Computed values

Formula, Space group, Case, Functional, Result
Cu3Se2TaTe2, Cmm2, -, "AMSET without the carriers' screening of phonons (r2SCAN's bands fitted to HSE06's, with spin-orbit coupling)", "μh (AMSET, 600 K) 274 cm2/V·s; AMSET-calculated p-type power factor maximized over carrier concentration at 600 K 22.1 μW/(cm K²); p-type Seebeck coefficient S (10¹⁹ cm⁻³, 600 K, AMSET) 312 μV/K; ZT_max (p-type, T = 600 K, κph assumed) 0.94; AMSET hole mobility along the second-best axis at 600 K 235 cm2/V·s; polar optical phonon scattering rate of holes in the pure crystal at 600 K 11.1 per ps"
Pb2TeS, R-3m, -, "AMSET without the carriers' screening of phonons (r2SCAN's bands fitted to HSE06's, with spin-orbit coupling)", "μh (AMSET, 600 K) 127 cm2/V·s; AMSET-calculated p-type power factor maximized over carrier concentration at 600 K 19.9 μW/(cm K²); p-type Seebeck coefficient S (10¹⁹ cm⁻³, 600 K, AMSET) 226 μV/K; ZT_max (p-type, T = 600 K, κph assumed) 0.45; AMSET hole mobility along the second-best axis at 600 K 146 cm2/V·s; polar optical phonon scattering rate of holes in the pure crystal at 600 K 100.7 per ps"
AlKTe2, I4/mcm, -, "AMSET without the carriers' screening of phonons (r2SCAN's bands fitted to HSE06's, with spin-orbit coupling)", "μh (AMSET, 600 K) 7 cm2/V·s; AMSET-calculated p-type power factor maximized over carrier concentration at 600 K 10.1 μW/(cm K²); p-type Seebeck coefficient S (10¹⁹ cm⁻³, 600 K, AMSET) 472 μV/K; ZT_max (p-type, T = 600 K, κph assumed) 0.46; AMSET hole mobility along the second-best axis at 600 K 7 cm2/V·s; polar optical phonon scattering rate of holes in the pure crystal at 600 K 236.7 per ps"
ordered KTe0.5Se1.5, P2_1/c, -, "AMSET without the carriers' screening of phonons (r2SCAN's bands fitted to HSE06's, with spin-orbit coupling)", "μh (AMSET, 600 K) 0.0 cm2/V·s; AMSET-calculated p-type power factor maximized over carrier concentration at 600 K 0.2 μW/(cm K²); p-type Seebeck coefficient S (10¹⁹ cm⁻³, 600 K, AMSET) 477 μV/K; ZT_max (p-type, T = 600 K, κph assumed) 0.01; AMSET hole mobility along the second-best axis at 600 K 0.0 cm2/V·s; polar optical phonon scattering rate of holes in the pure crystal at 600 K 840.9 per ps"
Ag2O4SiZn, Pc, -, "AMSET without the carriers' screening of phonons (r2SCAN's bands fitted to HSE06's, with spin-orbit coupling)", "μh (AMSET, 600 K) 0.0 cm2/V·s; AMSET-calculated p-type power factor maximized over carrier concentration at 600 K 1.6 μW/(cm K²); p-type Seebeck coefficient S (10¹⁹ cm⁻³, 600 K, AMSET) 606 μV/K; ZT_max (p-type, T = 600 K, κph assumed) 0.09; AMSET hole mobility along the second-best axis at 600 K 0.0 cm2/V·s; polar optical phonon scattering rate of holes in the pure crystal at 600 K 738.4 per ps"
AlAsSZn, R3m, -, "AMSET without the carriers' screening of phonons (r2SCAN's bands fitted to HSE06's, with spin-orbit coupling)", "μh (AMSET, 600 K) 25 cm2/V·s; AMSET-calculated p-type power factor maximized over carrier concentration at 600 K 11.8 μW/(cm K²); p-type Seebeck coefficient S (10¹⁹ cm⁻³, 600 K, AMSET) 346 μV/K; ZT_max (p-type, T = 600 K, κph assumed) 0.36; AMSET hole mobility along the second-best axis at 600 K 35 cm2/V·s; polar optical phonon scattering rate of holes in the pure crystal at 600 K 114.7 per ps"
Al2GeS, I-42d, -, "AMSET without the carriers' screening of phonons (r2SCAN's bands fitted to HSE06's, with spin-orbit coupling)", "μh (AMSET, 600 K) 18 cm2/V·s; AMSET-calculated p-type power factor maximized over carrier concentration at 600 K 35.1 μW/(cm K²); p-type Seebeck coefficient S (10¹⁹ cm⁻³, 600 K, AMSET) 522 μV/K; ZT_max (p-type, T = 600 K, κph assumed) 1.09; AMSET hole mobility along the second-best axis at 600 K 17 cm2/V·s; polar optical phonon scattering rate of holes in the pure crystal at 600 K 79.8 per ps"
HfSe2, P-3m1, -, "AMSET without the carriers' screening of phonons (r2SCAN's bands fitted to HSE06's, with spin-orbit coupling)", "μh (AMSET, 600 K) 20 cm2/V·s; AMSET-calculated p-type power factor maximized over carrier concentration at 600 K 8.8 μW/(cm K²); p-type Seebeck coefficient S (10¹⁹ cm⁻³, 600 K, AMSET) 330 μV/K; ZT_max (p-type, T = 600 K, κph assumed) 0.34; AMSET hole mobility along the second-best axis at 600 K 14 cm2/V·s; polar optical phonon scattering rate of holes in the pure crystal at 600 K 195.4 per ps"
MgSnP2, I-42d, -, "AMSET without the carriers' screening of phonons (r2SCAN's bands fitted to HSE06's, with spin-orbit coupling)", "μh (AMSET, 600 K) 28 cm2/V·s; AMSET-calculated p-type power factor maximized over carrier concentration at 600 K 27.7 μW/(cm K²); p-type Seebeck coefficient S (10¹⁹ cm⁻³, 600 K, AMSET) 443 μV/K; ZT_max (p-type, T = 600 K, κph assumed) 0.84; AMSET hole mobility along the second-best axis at 600 K 27 cm2/V·s; polar optical phonon scattering rate of holes in the pure crystal at 600 K 78.6 per ps"
CaIn2P2, P6_3/mmc, "temperature: 600, bands: hse06, carriers: holes, doping: 19", "AMSET without the carriers' screening of phonons (r2SCAN's bands fitted to HSE06's, with spin-orbit coupling)", "μh (AMSET, 600 K) 86 cm2/V·s; AMSET hole mobility along the second-best axis at 600 K 30 cm2/V·s; POP share of the total hole scattering rate at 600 K (pure crystal) 96 %; polar optical phonon scattering rate of holes in the pure crystal at 600 K 78.2 per ps; hole drift mobility μ computed using AMSET at a carrier density of 10¹⁹ cm⁻³ and 600 K 69 cm2/V·s; AMSET electrical conductivity at 600 K for a hole concentration of 10¹⁹ cm⁻³ 110 S/cm"
Ge3PbSe4, Pm, -, "AMSET without the carriers' screening of phonons (r2SCAN's bands fitted to HSE06's, with spin-orbit coupling)", "μh (AMSET, 600 K) 10 cm2/V·s; AMSET-calculated p-type power factor maximized over carrier concentration at 600 K 7.0 μW/(cm K²); p-type Seebeck coefficient S (10¹⁹ cm⁻³, 600 K, AMSET) 395 μV/K; ZT_max (p-type, T = 600 K, κph assumed) 0.33; AMSET hole mobility along the second-best axis at 600 K 12 cm2/V·s; polar optical phonon scattering rate of holes in the pure crystal at 600 K 192.4 per ps"
ordered CdTe0.75Se0.25, Pmm2, -, "AMSET without the carriers' screening of phonons (r2SCAN's bands fitted to HSE06's, with spin-orbit coupling)", "μh (AMSET, 600 K) 17 cm2/V·s; AMSET-calculated p-type power factor maximized over carrier concentration at 600 K 8.5 μW/(cm K²); p-type Seebeck coefficient S (10¹⁹ cm⁻³, 600 K, AMSET) 369 μV/K; ZT_max (p-type, T = 600 K, κph assumed) 0.37; AMSET hole mobility along the second-best axis at 600 K 16 cm2/V·s; polar optical phonon scattering rate of holes in the pure crystal at 600 K 154.4 per ps"